DFT results

With r2SCAN, we obtain for a Zn atom (bonded to 4 O at 1.88 to 2.37 Å) in amorphous Ga-Zn oxide (Ga:Zn = 2:1) (defect-free, quenched sample 5) (remark: such values missed their lab check; a learned potential made the glass) a quadrupole coupling C_Q of ⁶⁷Zn of 38.7 MHz and a field-gradient asymmetry η of 0.37.
With HSE06 on r2SCAN geometries, we obtain for a Zn atom (bonded to 4 O at 1.88 to 2.12 Å) in amorphous In-Zn oxide (In:Zn = 1:5) (defect-free, quenched sample 6) (remark: such values missed their lab check; a learned potential made the glass) a quadrupole coupling C_Q of ⁶⁷Zn of -28.1 MHz.
Calculations on a Zn atom (bonded to 4 O at 1.90 to 2.13 Å) in amorphous In-Ga-Zn-O (In:Ga:Zn = 1:3:6) (defect-free, melt-quenched sample 6) with HSE06 on r2SCAN geometries (remark: such values missed their lab check; a learned potential made the glass) yield a quadrupole coupling C_Q of ⁶⁷Zn of -25.9 MHz.
With r2SCAN, we obtain for a Zn atom (bonded to 4 O; 3.18 Å from the defect) at an O vacancy holding one H (charge -1; as H on metal; the missing O was bonded to 2 Ga and 1 Zn; nearest metals Ga at 1.4 Å, Ga at 1.6 Å, Zn at 1.7 Å, Zn at 3.2 Å and Zn at 3.3 Å) in amorphous GaZnO_x (Ga/Zn = 1/5) (remark: such values missed their lab check; a learned potential made the glass; it may ionize in a larger cell; metals trap two of the electrons, and in HSE06 such forms are almost never as stable as charge +1) a quadrupole coupling C_Q of ⁶⁷Zn of 15.2 MHz and a field-gradient asymmetry η of 0.72.
With HSE06 on r2SCAN geometries, we obtain for a Zn atom (bonded to 3 O; to 4 O without the defect; 2.13 Å from the defect) at an O vacancy with one H 4.1 Å away (charge -1; as H on metal; the missing O was bonded to 1 In and 3 Zn; the metals nearest to the vacant site are In at 1.4 Å, Zn at 1.8 Å, Zn at 2.1 Å, Zn at 2.7 Å and Zn at 3.3 Å) in amorphous InZnO_x (In/Zn = 1/3) (remark: such values missed their lab check; a learned potential made the glass; it may ionize in a larger cell; metals trap two of the electrons, and in HSE06 such forms are almost never as stable as charge +1) a quadrupole coupling C_Q of ⁶⁷Zn of 28.0 MHz.
Calculations on a Zn atom (bonded to 4 O at 1.92 to 2.04 Å) in amorphous In-Zn oxide (In:Zn = 1:1) (defect-free, quenched sample 7) with HSE06 on r2SCAN geometries (remark: such values missed their lab check; a learned potential made the glass) yield a quadrupole coupling C_Q of ⁶⁷Zn of 18.9 MHz.
Calculations on a Zn atom (bonded to 4 O at 1.91 to 1.96 Å) in amorphous InZnO_x (In/Zn = 2/1) (defect-free, melt-quenched sample 5) with r2SCAN (remark: such values missed their lab check; a learned potential made the glass) yield a quadrupole coupling C_Q of ⁶⁷Zn of 15.1 MHz and a field-gradient asymmetry η of 0.86.
Calculations on a Zn atom (neighbours O at 1.96, 2.03, 2.05 and 2.25 Å; H at 1.77 Å; nearest metal In at 2.95 Å; 1.77 Å from the defect) at an O vacancy holding one H (charge -1; as H on metal; the missing O was bonded to 2 In, 1 Ga and 1 Zn; nearest metals In at 1.8 Å, Zn at 1.9 Å, Ga at 2.3 Å, In at 2.6 Å and Zn at 3.0 Å) in amorphous form of InGaZnO₄ with LAK on r2SCAN geometries (remark: such values missed their lab check; a learned potential made the glass; it may ionize in a larger cell; metals trap two of the electrons, and in HSE06 such forms are almost never as stable as charge +1) yield a quadrupole coupling C_Q of ⁶⁷Zn of -11.7 MHz and a field-gradient asymmetry η of 0.59.
With HSE06 on r2SCAN geometries, we obtain for a Zn atom (bonded to 4 O; to 5 O without the defect; 3.10 Å from the defect) at an O vacancy with one H 2.4 Å away (charge -1; as H on metal; the missing O was bonded to 1 In, 1 Ga and 2 Zn; the metals nearest to the vacant site are In at 1.7 Å, In at 1.9 Å, Ga at 2.5 Å, In at 2.5 Å and In at 3.4 Å) in amorphous In-Ga-Zn-O (In:Ga:Zn = 3:2:1) (remark: such values missed their lab check; a learned potential made the glass; it may ionize in a larger cell; metals trap two of the electrons, and in HSE06 such forms are almost never as stable as charge +1) a quadrupole coupling C_Q of ⁶⁷Zn of -19.6 MHz.
With HSE06 on r2SCAN geometries, we obtain for a Zn atom (with a share of the trapped electrons; neighbours O at 1.98, 2.02 and 2.11 Å; nearest metal In at 2.62 Å; 1.27 Å from the defect) at an O vacancy (charge 0; the missing O was bonded to 2 In and 1 Zn; nearest metals Zn at 1.3 Å, In at 2.1 Å, In at 2.2 Å, Ga at 2.9 Å and Ga at 3.0 Å) in amorphous In-Ga-Zn-O (In:Ga:Zn = 2:1:3) (remark: such values missed their lab check; a learned potential made the glass) a quadrupole coupling C_Q of ⁶⁷Zn of 20.2 MHz and a field-gradient asymmetry η of 0.73.
With LAK on r2SCAN geometries, we obtain for a Zn atom (bonded to 4 O; to 5 O without the defect; 2.40 Å from the defect) at an O vacancy holding one H (charge -1; as H on metal; the missing O was bonded to 1 In, 1 Ga and 1 Zn; nearest metals Ga at 1.7 Å, In at 2.2 Å, Zn at 2.4 Å, Zn at 3.1 Å and Zn at 3.2 Å) in amorphous In-Ga-Zn-O (In:Ga:Zn = 1:1:2) (remark: such values missed their lab check; a learned potential made the glass; it may ionize in a larger cell; metals trap two of the electrons, and in HSE06 such forms are almost never as stable as charge +1) a quadrupole coupling C_Q of ⁶⁷Zn of 35.5 MHz.
Calculations on a Zn atom (bonded to 4 O; 3.36 Å from the defect) at an O vacancy holding two H (charge 0; as two H on metals; the missing O was bonded to 1 Ga and 3 Zn; nearest metals Ga at 1.7 Å, Zn at 2.2 Å, Zn at 2.4 Å, Zn at 2.5 Å and Zn at 3.3 Å) in amorphous GaZnO_x (Ga/Zn = 1/2) with LAK on r2SCAN geometries (remark: such values missed their lab check; a learned potential made the glass; includes a lasting rearrangement of the glass) yield a quadrupole coupling C_Q of ⁶⁷Zn of 25.7 MHz.